Simulation summary

Formula	System	Theory	In-As distance at the transition state (a bond that the reaction forms) [Å]	C-As distance at the transition state (a bond that the reaction forms) [Å]	In-C distance at the transition state (a bond that the reaction breaks) [Å]	Lower bound on the transition state's imaginary frequency [cm-1]
clean InAs(111)B-2×2	reaction In(CH3)3(g) → In(CH3)2* + CH3* (dissociative adsorption) at two atoms of one trimer (bare As and bare As), 1.92 nm² cell	r²SCAN+rVV10	2.80	2.43	2.49	160